When the etch step Br2(g) → Br (on a further Si) + Br (on a further Si), with the surface's Si-Si parted, and Si-H formed (the first reaction of Br2 near the Ge-Si back bond of (*Si)GeBr3) on H-terminated Si(111) (one H per surface Si atom) (in-plane cell area of 1.15 nm²) is calculated with r2SCAN+rVV10, the TS bond distance of the Br–Br bond cleaved in the reaction is 2.71 Å and the lower bound on the magnitude of the TS imaginary frequency is 373 cm⁻¹.